Relaxed structures from a DFT study of O on As's site at the As core of the 90° Shockley partial in BAs (F-43m)

They can include metastable forms and reference structures, such as a clean host or a free molecule. Learned potentials proposed many of the starting structures, and made any amorphous part.

The defect in the dipole's cell (As287B288O, charge -3), relaxed in r2SCAN:
576
Lattice="16.5858 -16.6472 0.0114 18.557 16.6472 -0.0169 0 0 13.5337" pbc="T T T"
As 17.334 -14.206 0.046
B 19.244 -13.493 0.037
As 13.282 -11.458 0.032
As 19.157 -11.42 0.023
B 15.234 -10.744 0.029
B 21.073 -10.694 0.012
As 9.281 -8.699 0.023
As 15.202 -8.661 0.02
As 21.047 -8.638 0.003
B 11.252 -7.974 0.01
B 17.161 -7.965 0.015
As 17.183 -5.887 0.011
B 7.257 -5.175 0.017
B 13.262 -5.178 0.011
B 19.147 -5.196 0.002
As 30.63 -3.196 0.034
As 7.191 -3.081 0.011
As 13.342 -3.089 0.01
As 19.237 -3.122 0.001
B 3.217 -2.431 0.04
B 15.356 -2.415 0.008
As 15.576 -0.339 0.022
B 17.562 0.35 0.007
As 29.989 2.346 0.044
As 17.794 2.423 0.008
As 6.493 2.492 0.011
As 12.063 2.559 0.021
B 25.825 2.968 0.009
B 19.786 3.113 0.006
B 31.93 3.111 0.034
B 13.998 3.185 0.005
As 25.851 5.095 0.007
As 14.074 5.237 0.001
As 19.89 5.189 0.007
B 27.838 5.819 0.014
B 16.019 5.91 0.004
B 21.876 5.867 0.009
As 16.051 7.97 0.005
As 21.906 7.954 0.01
B 23.877 8.644 0.011
B 12.188 8.663 -0.005
B 17.994 8.663 0.006
As 12.176 10.708 -0.005
As 17.975 10.734 0.012
As 23.86 10.743 0.009
B 14.101 11.399 0.007
B 19.915 11.432 0.013
As 19.839 13.508 0.021
B 15.938 14.185 0.021
As 32.319 -0.377 0.059
As 3 -0.338 0.09
B 30.341 0.277 0.1
B 1.008 0.353 0.072
B 6.744 0.395 0.087
B 11.602 0.574 0.298
B 9.951 0.569 0.993
As 9.327 2.547 1.525
As 27.763 -3.127 1.645
As 10.304 -3.009 1.594
As 24.347 -0.422 1.621
B 7.365 5.983 1.637
As 14.408 -14.221 1.739
B 16.333 -13.503 1.734
As 16.238 -11.43 1.72
As 22.043 -11.388 1.693
B 12.259 -10.789 1.722
B 18.173 -10.728 1.713
As 12.238 -8.678 1.708
As 18.141 -8.656 1.704
As 23.937 -8.63 1.666
B 8.292 -7.975 1.714
B 14.212 -7.971 1.712
B 20.082 -7.954 1.696
B 25.878 -7.97 1.675
As 14.231 -5.876 1.709
As 20.105 -5.888 1.691
As 25.878 -5.932 1.668
As 8.291 -5.847 1.702
B 16.214 -5.192 1.704
B 22.056 -5.204 1.678
B 27.783 -5.208 1.667
B 10.28 -5.129 1.654
As 4.245 -3.106 1.731
As 16.3 -3.112 1.706
As 22.137 -3.136 1.675
B 24.099 -2.492 1.664
B 29.683 -2.484 1.722
B 6.201 -2.366 1.74
B 12.386 -2.354 1.684
B 18.291 -2.424 1.695
As 18.486 -0.35 1.699
B 20.487 0.334 1.677
B 33.235 0.341 1.741
B 14.693 0.367 1.723
As 26.793 2.286 1.722
As 14.899 2.444 1.698
As 20.746 2.404 1.692
As 3.644 2.457 1.721
B 28.894 2.97 1.725
B 16.862 3.128 1.699
B 22.785 3.063 1.691
B 5.519 3.201 1.694
B 11.177 3.315 1.681
As 28.835 5.105 1.711
As 16.964 5.201 1.695
As 22.86 5.154 1.698
As 11.203 5.32 1.683
B 24.864 5.816 1.707
B 13.14 5.95 1.687
B 18.928 5.892 1.697
As 24.88 7.939 1.701
As 13.155 7.989 1.685
As 18.965 7.968 1.699
B 15.088 8.669 1.695
B 20.925 8.66 1.7
As 15.068 10.724 1.7
As 20.91 10.744 1.704
B 16.992 11.426 1.703
B 22.865 11.452 1.704
As 16.915 13.494 1.711
B 18.829 14.201 1.712
As 18.618 16.292 1.729
As 29.356 -0.446 1.752
As 12.728 -0.281 1.767
B 3.97 0.376 1.79
As 6.037 -0.265 1.88
B 26.286 0.311 1.968
As 9.845 -0.235 3.03
B 8.35 3.285 3.248
B 9.405 -2.299 3.295
As 8.332 5.309 3.307
As 17.331 -14.206 3.427
B 19.241 -13.491 3.42
As 13.287 -11.452 3.414
As 19.152 -11.423 3.405
B 15.238 -10.742 3.41
B 21.072 -10.714 3.392
As 9.281 -8.693 3.405
As 15.206 -8.661 3.402
As 21.041 -8.656 3.386
B 11.25 -7.959 3.395
B 17.163 -7.966 3.396
B 22.972 -7.967 3.366
As 17.186 -5.889 3.392
As 22.98 -5.925 3.37
As 11.258 -5.839 3.375
B 24.92 -5.292 3.364
B 13.252 -5.161 3.401
B 19.148 -5.196 3.384
B 7.31 -5.116 3.405
As 24.944 -3.268 3.366
As 30.623 -3.178 3.408
As 13.31 -3.064 3.408
As 19.237 -3.124 3.381
As 7.298 -2.977 3.401
B 26.844 -2.578 3.408
B 3.197 -2.435 3.416
B 15.341 -2.406 3.402
B 21.205 -2.44 3.369
As 21.407 -0.368 3.365
As 32.309 -0.37 3.426
As 2.969 -0.341 3.438
As 15.55 -0.331 3.438
B 23.401 0.272 3.357
B 30.331 0.295 3.414
B 0.988 0.353 3.429
B 11.788 0.399 3.441
B 17.556 0.352 3.406
As 23.735 2.34 3.403
As 17.796 2.425 3.39
As 29.992 2.367 3.415
As 12.025 2.487 3.368
As 6.471 2.561 3.399
B 25.831 2.978 3.44
B 13.974 3.148 3.385
B 19.789 3.114 3.383
B 31.934 3.119 3.407
As 25.851 5.106 3.417
As 14.062 5.216 3.377
As 19.894 5.192 3.385
B 27.844 5.829 3.403
B 16.011 5.898 3.385
B 21.881 5.873 3.386
B 10.251 5.985 3.364
As 10.25 8.012 3.365
As 16.044 7.964 3.385
As 21.915 7.965 3.388
B 12.186 8.68 3.364
B 17.989 8.659 3.39
B 23.893 8.664 3.39
As 12.17 10.729 3.354
As 17.969 10.732 3.393
As 23.888 10.778 3.39
B 14.096 11.413 3.391
B 19.907 11.429 3.395
As 19.827 13.505 3.4
B 15.934 14.192 3.403
As 26.602 -0.572 3.665
B 6.927 0.565 3.703
B 8.571 0.561 4.407
As 9.19 2.528 4.926
As 10.292 -3.008 5.045
As 24.302 -0.544 5.03
B 7.37 5.961 5.025
As 14.393 -14.225 5.126
B 16.325 -13.51 5.119
As 16.232 -11.436 5.106
As 22.038 -11.385 5.092
B 12.281 -10.755 5.104
B 18.168 -10.735 5.098
As 12.252 -8.661 5.089
As 18.134 -8.663 5.089
As 23.936 -8.646 5.054
B 8.29 -7.977 5.098
B 14.22 -7.962 5.092
B 20.074 -7.967 5.079
B 25.873 -7.979 5.067
As 8.291 -5.853 5.093
As 14.239 -5.874 5.086
As 20.09 -5.904 5.076
As 25.87 -5.95 5.068
B 27.806 -5.293 5.074
B 16.22 -5.192 5.084
B 22.033 -5.23 5.065
B 10.274 -5.13 5.072
As 27.791 -3.265 5.08
As 22.096 -3.175 5.065
As 4.226 -3.125 5.097
As 16.308 -3.115 5.082
B 24.037 -2.563 5.058
B 29.657 -2.495 5.104
B 6.159 -2.371 5.092
B 18.297 -2.424 5.074
B 12.337 -2.347 5.122
As 29.486 -0.406 5.138
As 18.499 -0.35 5.079
B 20.48 0.341 5.059
B 33.222 0.338 5.129
B 3.848 0.37 5.139
B 14.574 0.374 5.143
As 26.991 2.335 5.126
As 14.882 2.444 5.086
As 20.734 2.411 5.074
As 3.637 2.461 5.102
B 16.856 3.124 5.079
B 22.755 3.083 5.072
B 28.96 3.078 5.112
B 5.521 3.216 5.097
B 11.128 3.186 5.054
As 11.175 5.247 5.052
As 16.962 5.199 5.077
As 22.85 5.167 5.079
As 28.88 5.162 5.097
B 24.85 5.841 5.09
B 13.119 5.916 5.062
B 18.927 5.888 5.078
As 13.142 7.97 5.057
As 18.964 7.964 5.079
As 24.874 7.951 5.084
B 15.082 8.655 5.074
B 20.924 8.654 5.081
As 15.064 10.714 5.076
As 20.905 10.736 5.083
B 16.988 11.425 5.084
B 22.858 11.438 5.083
As 16.916 13.498 5.093
B 18.834 14.201 5.097
As 18.63 16.294 5.117
As 5.8 -0.286 5.183
As 12.495 -0.256 5.241
B 27.554 0.306 5.197
As 8.676 -0.265 6.411
B 22.969 -7.969 6.75
B 9.136 -2.33 6.67
As 21.387 -0.366 6.746
B 23.379 0.288 6.717
As 23.727 2.351 6.744
B 8.346 3.262 6.66
As 8.322 5.289 6.712
B 10.249 5.955 6.742
As 10.251 7.986 6.743
As 12.185 10.674 6.749
As 17.33 -14.208 6.814
B 19.24 -13.497 6.804
As 13.281 -11.455 6.802
As 19.152 -11.426 6.791
B 15.234 -10.744 6.798
B 21.067 -10.704 6.779
As 9.281 -8.693 6.793
As 15.202 -8.661 6.788
As 21.037 -8.653 6.772
B 11.254 -7.971 6.778
B 17.159 -7.966 6.782
As 11.271 -5.861 6.757
As 17.18 -5.889 6.778
As 22.976 -5.928 6.755
B 24.914 -5.291 6.764
B 7.258 -5.176 6.785
B 13.263 -5.177 6.778
B 19.142 -5.199 6.77
As 24.946 -3.261 6.759
As 30.63 -3.195 6.787
As 7.191 -3.082 6.778
As 13.342 -3.088 6.777
As 19.226 -3.125 6.77
B 26.865 -2.61 6.769
B 3.217 -2.432 6.805
B 15.356 -2.414 6.773
B 21.193 -2.441 6.756
As 26.72 -0.597 6.757
As 32.298 -0.376 6.835
As 15.574 -0.338 6.785
B 1.001 0.352 6.837
B 17.56 0.35 6.766
As 17.792 2.424 6.771
As 29.979 2.358 6.822
As 6.493 2.49 6.778
As 12.062 2.559 6.787
B 25.817 2.998 6.771
B 19.783 3.114 6.768
B 31.926 3.112 6.807
B 13.998 3.186 6.769
As 25.844 5.113 6.772
As 14.074 5.238 6.763
As 19.889 5.189 6.771
B 27.839 5.828 6.784
B 16.019 5.909 6.767
B 21.875 5.868 6.773
As 16.05 7.97 6.767
As 21.906 7.954 6.775
B 12.194 8.64 6.751
B 23.878 8.642 6.78
B 17.993 8.663 6.771
As 17.974 10.734 6.774
As 23.861 10.742 6.777
B 14.099 11.394 6.765
B 19.914 11.431 6.777
As 19.839 13.508 6.785
B 15.935 14.185 6.787
As 2.996 -0.339 6.855
B 30.305 0.281 6.871
B 6.745 0.394 6.853
B 11.603 0.574 7.064
B 9.952 0.568 7.76
As 9.328 2.545 8.293
As 23.931 -8.645 8.436
B 25.874 -7.999 8.449
As 25.873 -5.973 8.448
B 22.043 -5.214 8.448
B 10.28 -5.13 8.423
As 27.811 -3.312 8.438
As 22.114 -3.146 8.448
As 10.304 -3.009 8.361
B 24.066 -2.488 8.441
As 24.2 -0.401 8.445
B 20.452 0.338 8.449
B 11.178 3.312 8.448
B 7.362 5.972 8.406
As 14.403 -14.225 8.511
B 16.33 -13.507 8.503
As 16.234 -11.434 8.489
As 22.041 -11.395 8.461
B 12.251 -10.796 8.492
B 18.17 -10.732 8.481
As 12.234 -8.683 8.477
As 18.136 -8.66 8.473
B 8.29 -7.977 8.485
B 14.208 -7.974 8.481
B 20.077 -7.959 8.465
As 14.228 -5.878 8.477
As 20.096 -5.894 8.461
As 8.29 -5.848 8.472
B 27.808 -5.329 8.452
B 16.21 -5.194 8.472
As 4.245 -3.107 8.497
As 16.293 -3.113 8.473
B 29.696 -2.554 8.496
B 6.201 -2.367 8.506
B 12.387 -2.353 8.451
B 18.279 -2.425 8.463
As 12.729 -0.281 8.534
As 18.466 -0.349 8.466
B 26.182 0.266 8.47
B 33.229 0.337 8.513
B 14.695 0.368 8.49
As 26.733 2.282 8.49
As 14.898 2.446 8.465
As 20.734 2.406 8.458
As 3.642 2.454 8.488
B 28.867 2.951 8.499
B 16.862 3.128 8.465
B 22.772 3.071 8.457
B 5.518 3.196 8.461
As 28.825 5.093 8.483
As 16.963 5.201 8.461
As 22.854 5.157 8.464
As 11.204 5.316 8.451
B 24.862 5.807 8.483
B 13.142 5.943 8.453
B 18.927 5.891 8.463
As 24.879 7.934 8.474
As 13.159 7.979 8.451
As 18.964 7.967 8.464
B 15.091 8.663 8.458
B 20.925 8.659 8.466
As 15.072 10.717 8.461
As 20.909 10.743 8.47
B 16.994 11.423 8.467
B 22.865 11.451 8.471
As 16.921 13.491 8.474
B 18.832 14.199 8.476
As 18.616 16.29 8.495
As 29.392 -0.529 8.596
As 6.037 -0.266 8.646
B 3.969 0.374 8.555
As 9.846 -0.236 9.798
B 8.35 3.282 10.016
B 22.973 -7.966 10.133
As 22.983 -5.921 10.137
As 11.255 -5.843 10.143
B 24.924 -5.279 10.129
As 24.953 -3.245 10.125
As 19.224 -3.126 10.148
B 26.888 -2.625 10.11
B 21.183 -2.44 10.137
B 9.405 -2.299 10.062
As 26.968 -0.615 10.106
As 21.362 -0.367 10.139
B 23.317 0.285 10.141
As 12.026 2.487 10.136
As 14.062 5.216 10.148
As 8.331 5.305 10.076
B 10.251 5.976 10.135
As 10.253 8 10.139
B 12.196 8.649 10.143
As 12.189 10.681 10.142
As 17.332 -14.207 10.194
B 19.242 -13.491 10.187
As 13.278 -11.465 10.183
As 19.153 -11.424 10.172
B 15.232 -10.749 10.179
B 21.072 -10.714 10.16
As 9.276 -8.705 10.175
As 15.201 -8.667 10.17
As 21.042 -8.656 10.153
B 11.245 -7.967 10.163
B 17.159 -7.969 10.165
As 17.181 -5.893 10.16
B 13.249 -5.164 10.169
B 19.141 -5.198 10.153
B 7.309 -5.116 10.172
As 30.652 -3.214 10.181
As 13.308 -3.065 10.176
As 7.298 -2.977 10.168
B 3.198 -2.435 10.183
B 15.338 -2.407 10.171
As 32.327 -0.377 10.211
As 2.97 -0.342 10.203
As 15.548 -0.331 10.209
B 30.35 0.264 10.226
B 0.992 0.351 10.194
B 11.79 0.399 10.209
B 17.553 0.352 10.181
As 23.708 2.34 10.168
As 29.974 2.335 10.189
As 17.795 2.426 10.16
As 6.471 2.559 10.167
B 25.81 2.929 10.229
B 13.975 3.148 10.154
B 19.788 3.114 10.154
B 31.92 3.104 10.178
As 25.845 5.074 10.198
As 19.893 5.192 10.154
B 27.832 5.809 10.176
B 16.012 5.897 10.153
B 21.88 5.873 10.155
As 16.045 7.963 10.153
As 21.914 7.965 10.157
B 17.989 8.657 10.157
B 23.892 8.662 10.16
As 17.97 10.729 10.16
As 23.887 10.776 10.158
B 14.11 11.385 10.161
B 19.908 11.427 10.161
As 19.828 13.503 10.166
B 15.95 14.182 10.169
B 6.927 0.563 10.47
B 8.571 0.56 11.174
As 24.341 -0.488 11.717
As 9.19 2.527 11.695
As 23.939 -8.64 11.821
B 20.076 -7.962 11.845
B 25.874 -7.971 11.834
As 20.094 -5.9 11.841
As 25.877 -5.939 11.83
B 27.812 -5.293 11.84
B 22.036 -5.217 11.827
B 10.273 -5.131 11.839
As 27.817 -3.269 11.811
As 22.104 -3.163 11.817
As 10.291 -3.009 11.812
B 24.032 -2.505 11.798
B 18.294 -2.425 11.845
B 20.48 0.339 11.844
As 20.734 2.41 11.848
B 16.857 3.124 11.849
B 22.756 3.084 11.847
B 11.128 3.184 11.824
As 11.176 5.245 11.823
As 16.962 5.199 11.846
B 13.12 5.913 11.839
B 18.927 5.887 11.847
B 7.371 5.965 11.792
As 13.144 7.966 11.839
As 18.963 7.964 11.848
B 15.084 8.65 11.847
B 20.924 8.653 11.85
B 22.857 11.439 11.85
As 14.398 -14.229 11.892
B 16.327 -13.51 11.885
As 16.233 -11.436 11.872
As 22.04 -11.383 11.859
B 12.263 -10.781 11.871
B 18.169 -10.733 11.865
As 12.242 -8.677 11.856
As 18.136 -8.662 11.856
B 8.289 -7.98 11.864
B 14.213 -7.971 11.859
As 8.29 -5.855 11.86
As 14.235 -5.88 11.854
B 16.216 -5.195 11.852
As 4.225 -3.125 11.865
As 16.306 -3.117 11.852
B 29.695 -2.528 11.864
B 6.159 -2.37 11.859
B 12.337 -2.348 11.89
As 29.495 -0.457 11.938
As 5.8 -0.286 11.95
As 18.498 -0.35 11.858
B 33.248 0.335 11.901
B 3.848 0.371 11.906
B 14.574 0.374 11.913
As 26.943 2.165 11.935
As 14.883 2.444 11.856
As 3.639 2.462 11.868
B 28.914 3 11.887
B 5.522 3.218 11.864
As 28.855 5.113 11.863
As 22.849 5.165 11.85
B 24.851 5.83 11.861
As 24.874 7.944 11.854
As 15.07 10.706 11.853
As 20.905 10.736 11.851
B 16.993 11.42 11.854
As 16.922 13.492 11.864
B 18.838 14.199 11.865
As 18.644 16.293 11.885
As 12.495 -0.257 12.01
B 27.432 -0.059 12.071
O 26.911 -0.877 13.108
As 8.676 -0.265 13.178
B 9.135 -2.33 13.437
B 26.884 -2.3 13.366
B 23.465 0.278 13.447
B 8.347 3.265 13.428
B 22.982 -7.944 13.514
As 11.27 -5.863 13.523
As 23.001 -5.891 13.514
B 24.947 -5.221 13.513
As 24.989 -3.163 13.481
B 21.208 -2.438 13.518
As 21.438 -0.369 13.515
As 23.745 2.345 13.515
As 8.323 5.294 13.479
B 10.249 5.962 13.51
As 10.251 7.996 13.51
